When Pt2CuAu in C2/m is calculated with r2SCAN meta-GGA, the gold electric field gradient (Vzz) is -8.14 ×10²¹ V/m², the EFG asymmetry parameter η at the Au site is 0.93, the magnitude of CQ(Au) is 108 MHz and the highest NQR transition frequency for Au is 61.1 MHz.

When Y7OsBr12 in No. 148 is calculated with r2SCAN+rVV10, the osmium electric field gradient (Vzz) is -13.2 ×10²¹ V/m², the EFG asymmetry parameter η at the Os site is 0.00, the magnitude of CQ(Os) is 274 MHz and the highest NQR transition frequency for Os is 137 MHz.